Simulation summary

Compound & Space group & Method & Root-mean-square Fermi velocity [10⁵ m/s] & Ratio of the highest to the lowest plasma frequency \\
\hline
orthorhombic TaPdSi & Pnma & r²SCAN & 2.90 & 1.18 \\